* sodium tellurate (space group Imma): HSE06 net magnetic moment μ 0.00 μB/atom
* hexagonal MnFeP (space group P-62m): PBE with spin-orbit coupling in second variation PBE magnetic anisotropy constant K -0.06 MJ/m³, magnetocrystalline anisotropy energy per magnetic atom (PBE) -0.007 meV, PBE orbital magnetic moment of the most magnetic atom 0.019 μB
* HfOsAs (space group Pnma): r²SCAN mean atomic volume 16.3 Å³/atom
* MgInGaTe4 (space group I-4): r²SCAN ε_∞ (r2SCAN) 7.42